First-principles data

Calculations on TlFeO2 (P1) with r²SCAN yield a formation energy per atom of -1.27 eV atom⁻¹. With r²SCAN0, we obtain for rhombohedral LaRb₃Br₆ (R3̄) a theoretical Eg^dir of 6.90 eV, a density of 3.14 g/cm³ and a formation energy ΔEcp relative to the most competing phases of 41 meV atom⁻¹. With r²SCAN+U, we obtain for CsNiO2 (P-1) a cell volume per atom of 21.8 Å³ per atom. Calculations on cubic Fe₂Mo₃GeN (Fd3̄m) with LDA yield a density of 9.84 g/cm³ and a N(EF) of 0.54 per eV per atom.